clean (010) face of orthorhombic NiSi (Pnma, shortest axis b), Cl atom (bonded to B, and to Ni of the surface) of intact adsorbed BCl3, coverage 0.89 per nm²
functional: r2SCAN+rVV10
remark: the thin slab distorts; the surface is metastable, as it has a lower form; at best metastable, as a reacted form is lower
bond length Cl-B: 1.90 Å
bond length Cl-Ni (to the surface): 2.40 Å
height above the adsorbate-free surface's top heavy atom: 2.1 Å

O(2×2)/Ru(0001) surface with hcp-site O at 1/4 ML coverage, Cl atom (bonded to B, and to Ru of the surface) of intact adsorbed BCl3, coverage 0.99 per nm²
functional: r2SCAN+rVV10
remark: at best metastable, as a reacted form is lower
bond length Cl-B: 1.92 Å
bond length Cl-Ru (to the surface): 2.52 Å
height above the adsorbate-free surface's top heavy atom: 1.3 Å

bare amorphous InGaZnO4, Cl atom (in BCl2; bonded to B) of reacted BCl3 (split into BCl2 (on O and Zn) and Cl (on Ga)), coverage 0.86 per nm²
functional: r2SCAN+rVV10
remark: one small patch, and a learned potential made the glass; other products may be lower
bond length Cl-B: 1.74 Å
height above the adsorbate-free surface's top heavy atom: 2.8 Å

clean Cu(111) surface, Cl atom (bonded to B, and to Cu of the surface) of intact adsorbed BCl2, coverage 1.14 per nm²
functional: r2SCAN+rVV10
bond length Cl-B: 1.81 Å
bond length Cl-Cu (to the surface): 2.72 Å
height above the adsorbate-free surface's top heavy atom: 2.7 Å